amorphous Ga2O3, O atom (bonded to 3 Ga at 1.86 to 1.94 Å) (the higher in coupling of 2 such), defect-free, quenched sample 4
functional: LAK on r2SCAN geometries
remark: such values missed their lab check; a learned potential made the glass
¹⁷O quadrupolar coupling constant C_Q: 6.08 MHz

InGaZnO4 in a low-density amorphous state at 4.75 g/cm³, O atom (bonded to 1 In and 2 Ga at 1.84 to 2.18 Å), defect-free, melt-quenched sample 3
functional: HSE06 on r2SCAN geometries
remark: such values missed their lab check; a learned potential made the glass
¹⁷O quadrupolar coupling constant C_Q: 6.02 MHz

amorphous In-Zn oxide (In:Zn = 2:1), O atom (bonded to 3 In; 3.59 Å from the defect) at interstitial H (charge +1; as a hydroxyl; nearest metals In at 2.6 Å, Zn at 2.6 Å, In at 2.7 Å, In at 3.1 Å and In at 3.2 Å)
functional: r²SCAN
remark: such values missed their lab check; a learned potential made the glass; includes a lasting rearrangement of the glass
¹⁷O quadrupolar coupling constant C_Q: 4.05 MHz
EFG tensor asymmetry: 0.08

amorphous In-Ga oxide (In:Ga = 1:1), O atom (bonded to 3 In and 1 Ga; 2.88 Å from the defect) at an O vacancy holding one H (charge +1; as H on metal; the missing O was bonded to 1 In and 2 Ga; nearest metals Ga at 1.8 Å, In at 2.0 Å, Ga at 2.7 Å, Ga at 3.0 Å and In at 3.2 Å)
functional: HSE06 on r2SCAN geometries
remark: such values missed their lab check; a learned potential made the glass; the sign means little, as η is near 1
¹⁷O quadrupolar coupling constant C_Q: 2.53 MHz

amorphous 1:1:2 indium-gallium-zinc oxide, O atom (bonded to 1 Ga and 3 Zn at 1.95 to 2.01 Å), defect-free, melt-quenched sample 1
functional: r2SCAN with semicore states
remark: such values missed their lab check; a learned potential made the glass
¹⁷O quadrupolar coupling constant C_Q: 2.40 MHz

amorphous 5:1:6 indium-gallium-zinc oxide, O atom (bonded to 2 In and 1 Zn; 3.10 Å from the defect) at an O vacancy holding one H (charge -1; as H on metal; the missing O was bonded to 3 In; nearest metals In at 1.9 Å, In at 2.2 Å, In at 2.4 Å, In at 2.5 Å and Ga at 3.6 Å)
functional: HSE06 on r2SCAN geometries
remark: such values missed their lab check; a learned potential made the glass; it may ionize in a larger cell; metals trap two of the electrons, and in HSE06 such forms are almost never as stable as charge +1; includes a lasting rearrangement of the glass
¹⁷O quadrupolar coupling constant C_Q: 5.17 MHz

amorphous 2:1:1 indium-gallium-zinc oxide, O atom (bonded to 1 In, 1 Ga and 2 Zn; to 1 In, 1 Ga and 1 Zn without the defect; 3.23 Å from the defect) at an O vacancy holding one H (charge -1; as H on metal; the missing O was bonded to 1 In, 1 Ga and 1 Zn; nearest metals Zn at 1.9 Å, In at 2.2 Å, Ga at 2.4 Å, Ga at 3.0 Å and Ga at 3.4 Å)
functional: LAK on r2SCAN geometries
remark: such values missed their lab check; a learned potential made the glass; metals trap two of the electrons, and in HSE06 such forms are almost never as stable as charge +1; includes a lasting rearrangement of the glass
¹⁷O quadrupolar coupling constant C_Q: 3.52 MHz

amorphous Ga-Zn oxide (Ga:Zn = 1:1), O atom (bonded to 1 Ga and 2 Zn; 2.52 Å from the defect) at an O vacancy holding two H (charge +2; as one H on metal and a hydroxyl; the missing O was bonded to 2 Ga and 1 Zn; nearest metals Ga at 1.7 Å, Ga at 2.1 Å, Zn at 2.2 Å, Zn at 3.3 Å and Zn at 3.5 Å)
functional: r²SCAN
remark: such values missed their lab check; a learned potential made the glass
¹⁷O quadrupolar coupling constant C_Q: 4.62 MHz
EFG tensor asymmetry: 0.68

amorphous 2:2:1 indium-gallium-zinc oxide, O atom (bonded to 2 In, 1 Ga and 1 Zn; 2.66 Å from the defect) at interstitial H (charge -1; as a hydroxyl; nearest metals Ga at 2.4 Å, Zn at 2.6 Å, Zn at 2.6 Å, In at 2.8 Å and Ga at 2.9 Å)
functional: HSE06 on r2SCAN geometries
remark: such values missed their lab check; a learned potential made the glass; it may ionize in a larger cell; metals trap two of the electrons, and in HSE06 such forms are almost never as stable as charge +1
¹⁷O quadrupolar coupling constant C_Q: 1.78 MHz

amorphous In-Ga-Zn oxide (In:Ga:Zn = 1:3:6), O atom (bonded to 2 Ga and 1 Zn; to 2 Ga and 2 Zn without the defect; 2.68 Å from the defect) at an O vacancy (charge +2; the missing O was bonded to 1 In, 1 Ga and 1 Zn; nearest metals Ga at 2.3 Å, Zn at 2.4 Å, In at 2.5 Å, Ga at 2.7 Å and Zn at 3.2 Å)
functional: r²SCAN
remark: such values missed their lab check; a learned potential made the glass
¹⁷O quadrupolar coupling constant C_Q: 5.27 MHz
EFG tensor asymmetry: 0.77

amorphous 10:1:1 indium-gallium-zinc oxide, O atom (bonded to 4 In at 2.10 to 2.35 Å), defect-free, melt-quenched sample 3
functional: r2SCAN with semicore states
remark: such values missed their lab check; a learned potential made the glass
¹⁷O quadrupolar coupling constant C_Q: -2.41 MHz

amorphous In-Zn-O with In:Zn = 1:1, O atom (bonded to 2 In and 2 Zn; to 2 In and 1 Zn without the defect; 3.44 Å from the defect) at an O vacancy holding one H (charge +1; as H on metal; the missing O was bonded to 3 In and 1 Zn; nearest metals In at 2.0 Å, In at 2.3 Å, In at 2.5 Å, Zn at 2.6 Å and Zn at 2.6 Å)
functional: LAK on r2SCAN geometries
remark: such values missed their lab check; a learned potential made the glass
¹⁷O quadrupolar coupling constant C_Q: -2.18 MHz